Compound  System  Functional  Remark  out-of-plane polarisation at the film centre normalised to the bulk value [%]
short-circuited ZrN(111)/Pca2_1-ZrO2(001)/ZrN(111) heterostructure with each electrode terminated by its N plane  8 cation planes thick, rock-salt ZrN strained to fit the film, single domain, polarization counted from cubic fluorite  r²SCAN+rVV10  not checked against measurements; the electrode is strained by up to 6.2%; an electrode reconstructed; an interface reacted  85
short-circuited Rh(111)/Hf0.5Zr0.5O2(111)/Rh(111) capacitor with the film in the ferroelectric Pca2_1 phase  6 cation planes thick, ordered alloy, fcc Rh strained to fit the film, abrupt single-domain model, polarization counted from cubic fluorite, with 1/2 O removed and 1/2 N added for each outermost cation at its top interface, polarized away from the top interface  r²SCAN+rVV10  not checked against measurements  108
short-circuited stack of SrO-terminated SrRuO3(001) bottom electrode, tetragonal P4mm BaTiO3 (001) film and Ir(001) top electrode  slab of 17 cation planes, TiO2-terminated, cubic perovskite SrRuO3 and fcc Ir strained to fit the film, sharp single-domain model, P directed toward the bottom interface  r²SCAN+rVV10  not checked against measurements; a band edge is near the Fermi level in r2SCAN+rVV10, so carriers may spill into the film  91
zero-bias junction of w-Ga0.67Sc0.33N(0001) with Zr-terminated ZrN(111) on both sides  monodomain ordered-alloy slab of 8 cation planes, minority cations forming zigzag chains, NaCl-structure ZrN strained to be commensurate with the slab  r²SCAN+rVV10  not checked against measurements; an interface reacted; carriers spilled into the film in r2SCAN+rVV10, so barriers and fields reflect a pinned band edge, not the interface  106
W/o-ZrO2/W stack in short circuit ((001)-oriented Pca2_1 film, (110)-oriented metal)  8 cation planes thick, bcc W strained to fit the film, abrupt single-domain model, polarization counted from cubic fluorite, with 1/2 O removed for each outermost cation at its top interface, polarized toward the top interface  r²SCAN+rVV10  not checked against measurements  95
short-circuited TiN(111)/Pca2_1-ZrO2(001)/TiN(111) heterostructure with each electrode terminated by its Ti plane  8 cation planes thick, rock-salt TiN strained to fit the film, abrupt single-domain model, polarization counted from cubic fluorite, with 1 O added for each outermost cation at its top interface, polarized away from the top interface  r²SCAN+rVV10  not checked against measurements  82
a shorted capacitor of wurtzite Al0.75Y0.25N (0001) between Mo(110) electrodes  8 cation planes thick, ordered alloy with zigzag chains of the rarer cation, bcc Mo strained to fit the film, single domain  r²SCAN+rVV10  not checked against measurements; the electrode is strained by up to 5.1%; an interface reacted  103